At the HSE06 hybrid DFT level, SnInCuTe₄ (I4̄) shows a computed minimum direct band gap of 1.01 eV.
According to r2SCAN+rVV10, CuSr₂SbI₂ (R3m) has a theoretical density of 4.91 g cm⁻³, a ΔE vs. competing phases of 22 meV atom⁻¹ and a cohesive energy (E_coh) of 3.65 eV per atom.